DFT results

Calculations on the (100) surface of MgZn2Se3 (space group Cmc21) with r²SCAN yield a surface energy of 0.37 J/m2.